## GaIrGe₂(110) (Cmcm), film 3.6 angstroms in thickness
r2SCAN+SOC results
remark: doubtful
mean density of states in a window of roughly ±0.2 eV centred on E_F: 0.343 states/eV per atom

## YLa₄Mg₃(110) (P4/mmm), film 13.6 angstroms in thickness
r2SCAN+SOC results
mean density of states in a window of roughly ±0.2 eV centred on E_F: 1.274 states/eV per atom

## MgZr3 (Pmmn), (100) surface, 10.3 Å film
PBEsol results
mean density of states in a window of roughly ±0.2 eV centred on E_F: 1.101 states/eV per atom

## hexagonal terbium(III) oxide(0001), film 11.5 angstroms in thickness
r²SCAN results
remark: doubtful: the cells may be in different spin or electronic states, so their differences needn't come from the stated change
mean density of states in a window of roughly ±0.2 eV centred on E_F: 1.968 states/eV per atom
spin polarization around the Fermi energy: -100 %
max. atomic spin moment m_s: 5.896 Bohr magnetons

## SnPd₂La₂ (P4/mbm)
r2SCAN+SOC results
mean density of states in a window of roughly ±0.2 eV centred on E_F: 0.601 states/eV per atom

## CdNa₆Ge₂(010) (C2/m), film 5.2 angstroms in thickness
HSE06 results
mean density of states in a window of roughly ±0.2 eV centred on E_F: 0.178 states/eV per atom

## RuTi₃ (P4/mmm)
HSE03 results
mean density of states in a window of roughly ±0.2 eV centred on E_F: 0.949 states/eV per atom
average band velocity magnitude at E_F: 3.274 10⁵ m/s

## Zr₃Te(110) (P4/mmm), film 10.5 angstroms in thickness
r²SCAN results
mean density of states in a window of roughly ±0.2 eV centred on E_F: 1.001 states/eV per atom

## ReMo₂S₅Te (Cm)
MS-PBEl results
mean density of states in a window of roughly ±0.2 eV centred on E_F: 0.388 states/eV per atom

## MgRu2Sn2 (P4/mbm)
r²SCAN results
mean density of states in a window of roughly ±0.2 eV centred on E_F: 0.364 states/eV per atom

## InZnMg₃ (C2/m)
PBEsol+D3(BJ) results
remark: doubtful
mean density of states in a window of roughly ±0.2 eV centred on E_F: 0.344 states/eV per atom

## NiPd₄Fe₄(001) (I4/mmm), film 3.6 angstroms in thickness
HSE06 results
remark: doubtful: the run may have ended in a false, metastable or unconverged electronic or spin state
mean density of states in a window of roughly ±0.2 eV centred on E_F: 0.240 states/eV per atom
spin polarization around the Fermi energy: -27.79 %